DFT results

At the r2SCAN+rVV10 level, C8H7ClFNO (space group Cc) shows an energy spacing of the two uppermost valence bands of 0.00 eV. According to r2SCAN, Rb₂ThO₃ (space group C2/m, no. 12) has an energy spacing of the two uppermost valence bands of 0.01 eV.